Computed values

Within PBE+D3(BJ), GeSnSe3Te [P3m1] is found to have a DOS near EF (about ±0.2 eV) of 0.360 states/eV per atom.